Calculations on Cs₂O [R3̄m] (under uniaxial strain of +3% in the [11̄00] direction, other dimensions fixed) with HSE06@PBE yield a calculated electronic band gap of 1.74 eV. Experiment gives Cs2O (R-3m) a band gap of 2.1 eV (n-type, approximate).